{"compound": "Si2CGe", "space_group": "#8", "system": "[010]–[001] shear strain: +3.6%", "method": "PBEsol", "mean density of states in a window of roughly ±0.2 eV centred on EF [states/eV per atom]": 0.136, "strain-induced change in total energy [meV atom⁻¹]": 4.411, "shearing stress [GPa]": 2.589}
{"compound": "SrCaZr2O6", "space_group": "P4/mmm", "method": "PW91", "remark": "doubtful: it includes the strain energy of another functional's geometry", "heat of formation [eV/atom]": -3.3}
{"compound": "Hg6S3SeTe2", "space_group": "#156", "method": "PBEsol", "volumetric mass density [g/cm³]": 7.791, "average nearest-neighbor distance ⟨dNN⟩ [Å]": 2.610, "unit cell dimension a [Å]": 4.337, "unit-cell edge length c [Å]": 21.38, "⟨d⟩ from the Hg site to its 4 NNs [Å]": 2.666}
{"compound": "4H-carborundum", "system": "(0001) biaxial strain, ε = +2.4%", "method": "GFN1-xTB (tight binding)", "strain-induced change in total energy [meV atom⁻¹]": 19.05, "mean in-plane stress σ∥ (positive = tensile) [GPa]": 10.82}
{"compound": "Al3P2As", "space_group": "#21", "method": "PBEsol", "mean atomic volume [Å³/atom]": 21}
{"compound": "elemental potassium", "space_group": "#229", "experiment": "shear modulus = 1.3 GPa (bcc), Young's modulus = 3.54 GPa (bcc, 90 K), C11 = 3.69 GPa (single crystal, 298 K), C12 = 3.14 GPa (cubic, single crystal, 295 K), C44 = 1.88 GPa (bcc, single crystal, 295 K, adiabatic), Poisson's ratio = 0.35 (bcc)", "method": "PET-OMat-S (machine-learned potential)", "VRH shear modulus G [GPa]": 1.68, "Hill-averaged Young's modulus [GPa]": 4.40, "C11 [GPa]": 5.25, "C12 [GPa]": 3.30, "C44 [GPa]": 2.41, "ν_VRH": 0.314}
{"compound": "matlockite-type BaFI", "method": "PW91", "remark": "doubtful", "directional harmonic mean hole mass ⟨1/mh*⟩⁻¹ [mₑ]": 1.008}
{"compound": "WMoS2Se2", "space_group": "P-6m2", "system": "+1% uniaxial strain along [1-100]", "method": "PBE+D3(BJ)", "remark": "doubtful", "relative permittivity εr (electronic contribution, averaged over directions)": 13.08}
{"compound": "vanadium niobium oxide (VNbO4)", "space_group": "#65", "system": "↑↓↑↓ spin stacking of (110) planes", "method": "PBEsol", "volumetric mass density [g/cm³]": 5.346, "average nearest-neighbor distance ⟨dNN⟩ [Å]": 1.971}
{"compound": "zinc yttrium selenide (ZnY2Se4)", "space_group": "#121", "method": "LDA", "computed band gap Eg [eV]": 1.4}
{"compound": "diantimony trisulfide", "system": "2D sheet", "method": "PBEsol", "ionization potential [eV]": 5.8}
{"compound": "iron cobalt boride (Fe3CoB4)", "space_group": "#6", "system": "-1% axial strain in the [001] direction", "method": "PET-OMat-S (machine-learned potential)", "strain-induced change in total energy [meV atom⁻¹]": 0.703, "uniaxial stress σ (positive in tension) [GPa]": -2.778}